At the r2SCAN+rVV10 level, trichloro(cyclopentadienyl)hafnium adsorbed on a full inhibitor layer of acetylacetone (enol) (bound by Hacac → C5H7O2* + ½ H2; 2.7 per nm²) on clean tungsten (110) surface (supercell area of 1.48 nm²) (remark: not checked against measurements) shows an energy of molecular adsorption, with negative values meaning bound of -0.57 eV.
At the ωB97M-V//r2SCAN+rVV10 level, H2 adsorbed on amorphous Al₂O₃ substrate (OH density 7.2/nm²) after the Mo(NtBu)2(NMe2)2 precursor chemisorbs on O-H* and loses one amido ligand as dimethylamine to leave O-Mo(NtBu)2(NMe2)* (supercell area of 2.22 nm²) (remark: not checked against measurements; one patch of a glass that a learned potential made; the precursor's own reaction is doubtful; the slab has a lower form) shows an energy of molecular adsorption, with negative values meaning bound of -0.09 eV.
According to optB88-vdW//r2SCAN+rVV10, H2 adsorbed on a full inhibitor layer of CF3COOH (bound by CF3COOH + OH* → C2O2F3* + H2O; 0.7 per nm²) on methylated amorphous SiO2 (a model of SiOCH), with 2.8 Si-CH3 and 1.4 OH per nm² (1.45 nm² cell) (remark: r2SCAN+rVV10 missed its lab check on layers' densities and losses; one patch of a glass that a learned potential made; the slab may have a lower form) has an energy of molecular adsorption, with negative values meaning bound of -0.14 eV.
At the r2SCAN+rVV10 level, methanethiol adsorbed on clean ruthenium (0001) surface (supercell area of 1.01 nm²) shows an energy of molecular adsorption, with negative values meaning bound of -1.80 eV.
At the rev-vdW-DF2//r2SCAN+rVV10 level, tetrakis(dimethylamido)molybdenum adsorbed on a full inhibitor layer of acetylacetone (enol) (bound by Hacac → C5H7O2* + ½ H2; 3.4 per nm²) on pristine TiN(100) (supercell area of 1.78 nm²) (remark: not checked against measurements; its electronic state is in doubt) shows an energy of molecular adsorption, with negative values meaning bound of -0.49 eV.
At the r2SCAN+rVV10 level, MoCl5 adsorbed on bare WC(0001), ending in W (supercell area of 0.88 nm²) (remark: not checked against measurements; a lower, reacted state exists; the adsorbed molecule has a nearly broken bond) shows an energy of molecular adsorption, with negative values meaning bound of -6.48 eV.
According to ωB97M-V//r2SCAN+rVV10, 2,2,6,6-tetramethyl-3,5-heptanedione (enol) adsorbed on amorphous Si₃N₄ film surface with NH₂ and NH site densities of 4.3 and 4.3 nm⁻², respectively (supercell area of 2.33 nm²) (remark: not checked against measurements; one patch of a glass that a learned potential made; the slab has a lower form) has an energy of molecular adsorption, with negative values meaning bound of -0.98 eV.
According to rev-vdW-DF2//r2SCAN+rVV10, trichloro(cyclopentadienyl)hafnium adsorbed on a full inhibitor layer of acetylacetone (enol) (bound by Hacac → C5H7O2* + ½ H2; 2.7 per nm²) on clean copper (111) surface (supercell area of 1.48 nm²) (remark: not checked against measurements; it binds more strongly between the inhibitors; the inhibitors move aside, over an unknown barrier) has an energy of molecular adsorption, with negative values meaning bound of -0.56 eV.
At the optB88-vdW//r2SCAN+rVV10 level, bis(tert-butylimido)bis(dimethylamido)molybdenum adsorbed on a full inhibitor layer of ethanol (bound by EtOH → C2H5O* + ½ H2; 5.9 per nm²) on clean molybdenum (110) surface (supercell area of 1.54 nm²) (remark: not checked against measurements) shows an energy of molecular adsorption, with negative values meaning bound of -0.99 eV.
At the r2SCAN+rVV10 level, tricarbonyl(2,3-dimethylbutadiene)ruthenium adsorbed on AlN(0001) with 0.75 ML NH₂ + 0.25 ML NH₃ on the surface Al atoms (supercell area of 1.00 nm²) (remark: not checked against measurements; the polar slab has an unscreened field) shows an energy of molecular adsorption, with negative values meaning bound of -0.68 eV.
According to optB88-vdW//r2SCAN+rVV10, H2 adsorbed on a full inhibitor layer of aniline (bound by aniline + OH* → C6H6N* + H2O; 2.7 per nm²) on amorphous TiO₂ with 4.1 OH/nm² (supercell area of 1.46 nm²) (remark: r2SCAN+rVV10 missed its lab check on layers' densities and losses; one patch of a glass that a learned potential made) has an energy of molecular adsorption, with negative values meaning bound of -0.19 eV.
According to rev-vdW-DF2//r2SCAN+rVV10, HfCl4 adsorbed on a full inhibitor layer of 2,2,6,6-tetramethyl-3,5-heptanedione (enol) (bound by Hthd + OH* → C11H19O2* + H2O; 1.7 per nm²), less one molecule per cell, on amorphous HfO₂ with 6.7 OH/nm² (supercell area of 1.19 nm²) (remark: not checked against measurements; one patch of a glass that a learned potential made) has an energy of molecular adsorption, with negative values meaning bound of -2.17 eV.
At the HSE06-D3(BJ)//r2SCAN+rVV10 level, bis(ethylcyclopentadienyl)ruthenium adsorbed on a full inhibitor layer of acetic acid (bound by AcOH + OH* → C2H3O2* + H2O; 4.5 per nm²) on hydroxylated monoclinic ZrO₂(1̄11) facet bearing 4.5 bridging OH groups per square nanometer (supercell area of 1.33 nm²) (remark: not checked against measurements) shows an energy of molecular adsorption, with negative values meaning bound of -1.03 eV.
At the rev-vdW-DF2//r2SCAN+rVV10 level, tricarbonyl(trimethylenemethane)ruthenium adsorbed on a full inhibitor layer of acetylacetone (enol) (bound by Hacac → C5H7O2* + ½ H2; 2.7 per nm²), less one molecule per cell, on clean cobalt (0001) surface (supercell area of 1.47 nm²) (remark: not checked against measurements; the inhibitors move aside, over an unknown barrier) shows an energy of molecular adsorption, with negative values meaning bound of -2.09 eV.
According to ωB97M-V//r2SCAN+rVV10, tetrakis(dimethylamido)hafnium adsorbed on a full inhibitor layer of trimethoxy(propyl)silane (bound by Si(nPr)(OMe)3 + H* → SiC5H13O2* + CH4O; 1.6 per nm²) on amorphous Ta₂O₅ with 4.7 OH/nm² (supercell area of 1.27 nm²) (remark: not checked against measurements; one patch of a glass that a learned potential made; the slab has a lower form) has an energy of molecular adsorption, with negative values meaning bound of -0.98 eV.
According to r2SCAN+rVV10, MoO2Cl2 adsorbed on a full inhibitor layer of butanethiol (bound by BuSH → C4H9S* + ½ H2; 5.4 per nm²), less one molecule per cell, on clean platinum (111) surface (supercell area of 1.67 nm²) (remark: not checked against measurements; it binds more strongly between the inhibitors; the adsorbed precursor is ionized, so this holds only at about one per cell) has an energy of molecular adsorption, with negative values meaning bound of -1.08 eV.
According to rev-vdW-DF2//r2SCAN+rVV10, MoCl5 adsorbed on a full inhibitor layer of ethanol (bound by EtOH + OH* → C2H5O* + H2O; 3.4 per nm²) on amorphous MoO3 with 4.1 OH per nm² (a model of molybdenum's native oxide) (1.46 nm² cell) (remark: not checked against measurements; one patch of a glass that a learned potential made) has an energy of molecular adsorption, with negative values meaning bound of -1.31 eV.
According to optB88-vdW//r2SCAN+rVV10, tricarbonyl(trimethylenemethane)ruthenium adsorbed on a full inhibitor layer of pyridine (bound by pyridine → C5H4N* + H*; 3.8 per nm²), less one molecule per cell, on clean C54-TiSi₂(001) surface (supercell area of 1.57 nm²) (remark: not checked against measurements; the slab has a lower form) has an energy of molecular adsorption, with negative values meaning bound of -0.83 eV.
According to rev-vdW-DF2//r2SCAN+rVV10, MoCl5 adsorbed on a full inhibitor layer of aniline (bound by aniline → C6H6N* + H*; 2.7 per nm²), less one molecule per cell, on bare NiSi(010), in the setting Pnma, whose b is the shortest axis (1.13 nm² cell) (remark: not checked against measurements; includes a rearrangement of the surface; the slab has a lower form) has an energy of molecular adsorption, with negative values meaning bound of -2.79 eV.